First-principles data

r2SCAN+rVV10//rev-vdW-DF2 run on iodine adatom layer on (110)-oriented tetragonal-phase MoSi₂ with Mo/Si surface termination, 1.25 nm² cell (remark: not checked against measurements; the surface itself rearranges) finished: mean formation energy per adsorbate (8.0 per nm², against I2(g)) = -1.30 eV